Calculated properties

According to revPBE+D3(BJ), a (001)-oriented surface of monoclinic ordered Ge₀.₅Si₀.₅O₂ (#14) (9.4 Å thick film) has an electron affinity of 4.43 eV.
According to DFT (PBEsol), a (110)-oriented surface of chalcopyrite CuInTe₂ (6.6 Å thick film) has an electron affinity of 4.59 eV.